First-principles data

| Compound | Symmetry | Case | Functional | Remark | Result |
|---|---|---|---|---|---|
| (011̄2) Chevrel-phase SnMo₆Se₈ surface | - | terminated by Se over half a plane of Se and Mo | r2SCAN meta-GGA | - | surface energy σ 0.40 J/m^2 |
| (111̄) monoclinic Zn₂Si₂AsP₃ surface | No. 5 | terminated by ZnP over SiP, from the bulk band edges | r2SCAN meta-GGA | - | electron affinity (EA) 3.99 eV |
| orthorhombic MgZn₂S₃ | No. 44 | vacant magnesium site, at the allowed chemical potentials that minimize its formation energy | r2SCAN with HSE06 band edges | - | defect formation energy with EF halfway between the VBM and CBM 1.46 eV |
| triclinic C₁₃H₈AgF₃N₂O₃S₂ | No. 2 | vacant fluorine site, chemical potentials from equilibrium with the compound's decomposition products, position 2i, (x, y, z) = (0.33, 0.92, 0.91) | r2SCAN+rVV10 with HSE06 band edges | - | defect formation energy with EF halfway between the VBM and CBM 1.40 eV |
| (100) zinc blende AlAs surface | No. 216 | terminated by half a plane of Al over As | r2SCAN meta-GGA | - | depth of empty surface states below the conduction band minimum 0.58 eV; mean of the two principal surface stresses (tension positive) -0.1 N/m |
| (001) alpha-KErW₂O₈ surface | - | terminated by O over O, O and O, from the bulk band edges | r2SCAN meta-GGA | 4f levels left out | electron affinity (EA) 3.78 eV |
| monoclinic HfO2 | P21/c | In on Hf's site next to Y on Hf's site | r2SCAN meta-GGA | - | metastable E(-1/-2) - E_VBM 0.24 eV |
| (001) tetragonal Sc₂CuAl surface | No. 123 | terminated by Sc over Cu and, on the other side, terminated by Al over Sc | r2SCAN meta-GGA | - | average surface energy of the two slab faces 1.73 J/m^2; tensile surface stress averaged over both faces and all in-plane directions 1.2 N/m |
| zinc-blende InAs | F-43m | (110) surface, ending in InAs over InAs | r2SCAN+rVV10 | - | out-of-plane displacement of outer indium atoms (positive away from the slab centre) -0.48 angstrom; out-of-plane displacement of outer arsenic atoms (positive away from the slab centre) 0.27 angstrom |
| (AgₓCu₁₋ₓ)₂ZnSnS₄ (x = 0.7335) | No. 121 | random mixed crystal | HSE06 hybrid DFT | - | theoretical Eg 1.19 eV |
| (110) cubic Cu₂HfIn surface | No. 225 | terminated by Cu₂HfIn over Cu₂HfIn | r2SCAN meta-GGA | - | surface energy σ 1.57 J/m^2 |
| hexagonal MgCN₂ | No. 194 | silicon-for-nitrogen substitution | HSE06 hybrid DFT | further charges may be stable | E(+3/+1) - E_VBM 1.53 eV; E_CBM - E(+3/+1) 3.44 eV; E(+1/0) - E_VBM 2.22 eV; donor ionization energy (+1/0) 2.75 eV; acceptor ionization energy (0/-1) 2.91 eV; E_CBM - E(0/-1) 2.06 eV |